YRh5/AlGaAs2 (001) interface
functional: r2SCAN
energy per unit interface area: -0.38 J/m^2

Pt on ZnS(001)
functional: r2SCAN
energy per unit interface area: 0.90 J/m^2